ωB97X-D3(BJ) predicts that gaseous MoFCl5 (name: pentachlorofluoromolybdenum) has a Hirshfeld charge of the molybdenum atom of 0.79 e, a Hirshfeld charge of the fluorine atom of -0.20 e, a minimum Hirshfeld atomic charge q(Cl) of -0.12 e and a maximum Hirshfeld partial charge among the Cl atoms of -0.11 e.
ωB97X-D3(BJ) predicts that gaseous Mo(OH)2⁺ (quartet, cation of: dihydroxomolybdenum) has a Hirshfeld charge of the molybdenum atom of 1.03 e, a charge on each hydroxyl ligand (Hirshfeld) of -0.02 e, a spin population (Hirshfeld) of the molybdenum atom of 2.95 and a Hirshfeld spin population on each OH ligand of 0.02.
ωB97X-D3(BJ) gives gaseous MoCl2(NCMe)2 (name: bis(acetonitrile)dichloromolybdenum) a Hirshfeld charge of the molybdenum atom of 0.38 e, a net charge on each Cl atom from Hirshfeld population analysis of -0.41 e, a Hirshfeld charge on each acetonitrile ligand of 0.23 e, a spin population (Hirshfeld) of the molybdenum atom of 3.43, a Hirshfeld spin on each Cl of 0.15 and a Hirshfeld spin population on each acetonitrile ligand of 0.14.
ωB97X-D3(BJ) gives gaseous MoCl3(NH2) (name: amidotrichloromolybdenum) a Hirshfeld charge of the molybdenum atom of 0.65 e, a net charge on each Cl atom from Hirshfeld population analysis of -0.20 e, a Hirshfeld partial charge on the amido ligand of -0.04 e, a spin population (Hirshfeld) of the molybdenum atom of 1.58, a lowest integrated spin density on a single Cl atom (Hirshfeld partitioning) of 0.09 and a most positive spin population of an individual chlorine atom from Hirshfeld analysis of 0.17.